DFT results

formula	symmetry	system	method	remark	result	experimental value
NbWSe2Te2	P3m1	-	vdW-DF	-	density of states N(E) averaged over approximately EF ± 0.2 eV 0.605 states/eV per atom	-
Na2CuNbS4	I-42m, #121	-	evGW0@r²SCAN	-	computed lowest direct band-gap energy E_dir 2.264 eV	-
LuGe2NbO8	I-4	-	PBEsol	-	lowest zone-center optical phonon frequency (negative if imaginary) 136.6 cm-1; ⟨ε∞⟩ 5.373; directionally averaged lattice thermal conductivity κL at 300 K 6.007 W/(m K); phonon thermal conductivity κph in the plane normal to c at 300 K 6.800 W/(m K); c-axis component of the lattice thermal conductivity tensor at 300 K 4.420 W/(m K); direction-averaged lattice contribution to the thermal conductivity at 300 K with every element isotopically pure 6.038 W/(m K)	-
KFe2IO6	R3, #146	-	PBEsol+SOC	-	magnetic moment per atom 0.00 Bohr magnetons per atom	-
LaSb2O4Br	P4/mmm, #123	-	r²SCAN	without LO-TO splitting	highest phonon wavenumber at q = 0 (without LO–TO splitting) 523 cm-1	-
TiIr	Cmcm	-	MACE-MPA-0 (machine-learned potential)	-	modulus of rigidity (Hill average) 81.57 GPa; Hill Young's modulus EH 218.9 GPa; structural energy difference relative to the Cmmm form -5.09 meV atom⁻¹; Poisson's ratio νH in the Hill approximation 0.342; longitudinal sound speed in the polycrystalline material 5.046 km/s; transverse wave speed cT in a polycrystalline solid 2.473 km/s	-
CdZn2S3	Cc, #9	external pressure of 4 GPa	PBEsol	-	lowest zone-center optical phonon frequency (negative if imaginary) 48.36 cm-1; ⟨ε∞⟩ 6.199; directionally averaged long-wavelength refractive index 2.490	-
rutile HfO2	P4_2/mnm, #136	+1% biaxial strain parallel to (001)	r²SCAN	-	cell length a 4.865 Å; c lattice constant 3.187 Å; volumetric mass density 9.269 g/cm³; mean nearest-neighbour (NN) spacing 2.083 Å; shortest O–neighbor distance in the first coordination shell 2.083 Å; largest O–ligand distance in the first coordination shell 2.098 Å	unstrained HfO2 (phase not stated): density 10.108 g/cm³ (X-ray diffraction)
ordered Sn0.5Ge0.5Pb3	P3m1, #156	-	PBEsol	-	enthalpy of formation 0.32 eV per atom	-
LaZrNi2Ge2	P-3m1	-	LAK	-	density of states N(E) averaged over approximately EF ± 0.2 eV 0.516 states/eV per atom	-
ordered Cd0.5Hg0.5Te	I-42d, #122	-	r²SCAN	-	cell length a 6.564 Å; c lattice constant 13.15 Å; volumetric mass density 6.663 g/cm³; mean nearest-neighbour (NN) spacing 2.842 Å	-
InB4N3As2	R3m	-	r²SCAN	-	cell volume per atom 11.0 Å³ per atom	-
Ba2LaRuO6	R-3, #148	+1.5% biaxial strain parallel to (0001)	PBEsol+DMFT	not the ground state	computed VBM–CBM gap 1.03 eV	-
HfZrO4	I41/a	-	PBEsol	-	transverse wave speed cT in a polycrystalline solid 3.004 km/s; θD from the mean sound velocity 451.6 K	-
W2MoS5Se	Cm, #8	-	optB88-vdW	doubtful: it includes the strain energy of another functional's geometry	enthalpy of formation -0.93 eV per atom	-
TiPdIn	P6_3/mmc, #194	-	PBEsol	-	density of states N(E) averaged over approximately EF ± 0.2 eV 0.753 states/eV per atom; direction-averaged Drude plasma frequency 4.432 eV; Drude plasma frequency for light polarized in the basal plane 2.763 eV; c-axis Drude plasma frequency 6.607 eV; direction-averaged ρλ 10.89 10⁻¹⁶ Ω m²; basal-plane ρλ 24.49 10⁻¹⁶ Ω m²	-
Cs3RbSe2	P-4m2	at 0.5 GPa	PBEsol	without LO-TO splitting	highest phonon wavenumber at q = 0 (without LO–TO splitting) 111 cm-1	-
AgIr2Sn2	P-3m1, #164	-	r²SCAN	-	volumetric mass density 12.76 g/cm³; mean nearest-neighbour (NN) spacing 2.688 Å; cell length a 4.473 Å; c lattice constant 5.479 Å; mean bond length between the Ag site and its 6 nearest neighbours 2.775 Å	-
BaYCuSe3	Cmcm, #63	-1% biaxial strain parallel to (001)	r²SCAN	without LO-TO splitting	highest phonon wavenumber at q = 0 (without LO–TO splitting) 207 cm-1	-
TlMgInCl6	P312, #149	-	PET-MAD-S 1.6 (machine-learned potential)	-	enthalpy of formation -1.63 eV per atom	-
SnSi6C7	R3m	-	HISS+SOC	-	computed VBM–CBM gap 2.00 eV	-
MnGa	P2_13, #198	lattice fixed to that of MnSi	AM05	-	magnetic moment per atom 0.86 Bohr magnetons per atom	-
InGa5As3Sb3	P3m1, #156	+1.6% biaxial strain parallel to (0001)	N12	-	computed VBM–CBM gap 0.00 eV	-
half-Heusler HfIrSb	-	-	LAK	-	electron band mass 0.19 m_e	-
BaBiAs	P2_1/m, #11	-	HISS	-	computed VBM–CBM gap 0.00 eV	-
Ga2S2Te	I4_1md, #109	(110)-plane biaxial strain: +1.5%, cell clamped out of plane	MS0	-	E_strained − E_unstrained 2.084 meV atom⁻¹; mean in-plane stress (negative in compression) 0.994 GPa	-
ordered Hf1.5Zr0.5In	P-3m1, #164	-	PBEsol	-	bulk modulus B 114 GPa	-
Sr2Mn2OS2F2	I4/mmm, #139	-	HISS	-	computed lowest direct band-gap energy E_dir 4.141 eV; largest local spin magnetic moment μ_spin 4.271 μ_B	-
Cd2HgZnTe4	P3m1, #156	shear strain of +4.5% between the [0001] and [11-20] directions	HSE06	without LO-TO splitting	highest phonon wavenumber at q = 0 (without LO–TO splitting) 177 cm-1	-
Cd3Sn2Se4Te	R3m, #160	-	PET-OMAD-S (machine-learned potential)	-	lowest zone-center optical phonon frequency (negative if imaginary) 34.97 cm-1	-
Nb3AsP2	Fdd2, #43	-	r²SCAN	-	cell volume per atom 16.5 Å³ per atom	-
Rb2Na2ThO4	C2/m, #12	-	PBEsol	-	lowest zone-center optical phonon frequency (negative if imaginary) 65.41 cm-1; ⟨ε∞⟩ 3.269; directionally averaged long-wavelength refractive index 1.808	-